Computed values

Formula & Symmetry & Theory & Result \\
\hline
Sn₄PtNi₃Ca₂ & P4̄m2 & r2SCAN meta-GGA & d_NN(Ni–Sn) 2.49 angstrom; d_NN(Pt–Sn) 2.62 angstrom; d_NN(Ca–Sn) 3.32 angstrom \\
CeTl₂KCl₆ & P2₁/c & r2SCAN+U & energy above the ground-state hull 26 meV/atom; ρ_calc 4.03 g/cc \\
AlCu₂Zr₂ & Cmmm & r2SCAN meta-GGA & magnitude of C_Q(Cu) 26.4 MHz; max. NQR freq. (Cu) 13.3 MHz; V_zz(Al) 1.98 ×10²¹ V/m²; EFG asymmetry (Al) 0.03; magnitude of C_Q(Al) 7.02 MHz; max. NQR freq. (Al) 2.11 MHz \\
C4H7LiO2 & P21/c & r2SCAN+rVV10 & electron effective mass along the b axis 2.1 m0; conduction-band effective mass along c 2.5 m0 \\